Calculated properties

Calculations on Al2 Co6 In1 Zr3 (Immm) with PBEsol yield an alloy formation enthalpy from the Fm3̄m parent compounds ZrCo₂Al and ZrCo₂In of 2.228 meV/atom, a Poisson's ratio (Voigt–Reuss–Hill average) of 0.292, a polycrystalline P-wave velocity of 6.024 km s⁻¹, a transverse elastic wave velocity in the polycrystal of 3.266 km s⁻¹ and a Debye temperature Θ_D from the average sound velocity of 451.1 K.